Calculated properties

formula & symmetry & theory & result \\
\hline
Ti5NbC3 & C2/m & r2SCAN & reflectance (450 nm) 45 %; reflectance (550 nm) 45 %; reflectance (633 nm) 44 %; reflectance (650 nm) 44 % \\
tetragonal AuK$_{5}$O$_{2}$Se & P4/mmm & r2SCAN+rVV10 & distance to the next valence band 0.00 eV \\
tetragonal potassium tetraperoxochromate(V) (K$_{3}$Cr(O$_{2}$)$_{4}$) & I$\bar{4}$2m & r2SCAN & bulk over shear modulus 1.97; longitudinal sound speed 4.82 km/s; transverse sound speed 2.65 km/s; mean sound speed 2.96 km/s; Debye temperature 364 K; minimum lattice thermal conductivity 0.97 W/(m K) \\
Ti2CrRh & P4/mmm & r2SCAN & plasma frequency 4.20 eV; rms Fermi velocity 4.20 ×10⁵ m/s; resistivity times mean free path 12.7 ×10⁻¹⁶ Ω m²; lowest plasma frequency 4.10 eV; highest plasma frequency 4.39 eV; resistivity times mean free path along best axis 10.8 ×10⁻¹⁶ Ω m² \\